GGA-PBEsol run on LaTi2Ge4 in I4/mmm finished: wavenumber of the lowest-lying optical phonon at the Brillouin zone centre (negative if imaginary) = 65.97 cm-1, phonon contribution to the basal-plane electrical resistivity at 300 K = 43.27 μΩ cm, c-axis ρe-ph at 300 K = 58.63 μΩ cm, EPC constant λ = 0.492, mean free path of electrons at 300 K = 4.407 nm
TPSSh run on RbBrF6 in R-3m, -1.5% biaxial strain in the (10-10) plane finished: computed E_gap = 4.94 eV
GGA-PBEsol run on Al3AsSb2 in P3m1 finished: elastic constant C13 = 31.88 GPa, elastic constant C33 = 114.1 GPa, elastic constant C44 = 27.56 GPa, Voigt-Reuss-Hill Poisson ratio ν_VRH = 0.273, calculated Vickers hardness (empirical relation) = 4.714 GPa, aggregate compressional wave velocity VP = 4.950 km s⁻¹
GGA-PBEsol run on WRu2Ni in P4/mmm finished: bulk modulus B0 = 318 GPa
HSE run on HfRu4VN6 in P3m1 finished: near-Fermi-level density of states (DOS, window half-width ≈ 0.4 eV) = 0.254 states/eV per atom
r²SCAN run on Co4NbV3 in I4/mmm finished: volume = 12.0 A^3/atom
LDA run on Hf3Zr3AuSn in R3 finished: near-Fermi-level density of states (DOS, window half-width ≈ 0.4 eV) = 0.855 states/eV per atom
r²SCAN run on Sr2AsI in R-3m, +1.5% uniaxial strain along [1-100] finished: strain energy Es = 1.282 meV/atom, axial stress under uniaxial loading (tensile positive) = 0.759 GPa
PET-MAD-S 1.6 (machine-learned potential) run on Li2ZnSiSe4 in I-4, on the lattice of Li2CdSiSe4 (remark: without LO-TO splitting) finished: highest phonon wavenumber at q = 0 (without LO–TO splitting) = 394 cm-1
r²SCAN run on NaAlSe2S in Cm finished: ⟨d⟩ from the Al site to its 8 NNs = 2.994 angstrom
HSE06+D3 run on B2Cl3I3 in P-6, at 0.5 GPa (remark: without LO-TO splitting) finished: highest phonon wavenumber at q = 0 (without LO–TO splitting) = 950 cm-1
GGA-PBEsol run on Ge3Sn in R3m finished: computed E_gap = 0.00 eV
HSE run on Ru3Al2Sn in P-3m1 finished: heat of formation = -0.66 eV per atom
HSEsol+SOC run on Sc3Zn2Ga in P-3m1 finished: wavenumber of the lowest-lying optical phonon at the Brillouin zone centre (negative if imaginary) = 108.0 cm-1
r²SCAN+rVV10 run on Pb5C4Ge in I-4m2 (remark: doubtful: it includes the strain energy of another functional's geometry) finished: heat of formation = 1.23 eV per atom
GGA-PBEsol run on Na2MgSiSe4 in I-42m finished: bulk modulus B0 = 30 GPa